Calculated properties

crystal & case & functional & remark & result \\
\hline
sphalerite (zinc sulfide) & (Vac$_{S}$–H$_{i}$) defect complex, charge -1, atom: S with 4 Zn at 2.31 to 2.69 Å, 3.6 Å from the defect & r2SCAN ΔSCF & such values missed their lab check, which had only other elements & S 2p XPS chemical shift relative to the defect-free host -0.59 eV; initial-state term of ΔE$_B$(S 2p) (defective minus perfect crystal) -0.50 eV; final-state relaxation contribution to the S 2p BE shift from the perfect-lattice value -0.09 eV \\
Cl-covered In$_{0.5}$Ga$_{0.5}$As(110) at a coverage of 4.1 Cl atoms/nm², starting from the clean surface & 1.46 nm² cell & r2SCAN+rVV10 & a rebuilt layer, which a real surface needn't reach; from a provisional projection; the alloy is an ordered stand-in & initial mean ICOHP of intact Ga–As backbonds, surface Ga later bonded to 1 added Cl -5.44 eV; final-state average ICOHP of the unbroken back bonds to As of surface Ga atoms having 1 added Cl neighbours -5.03 eV \\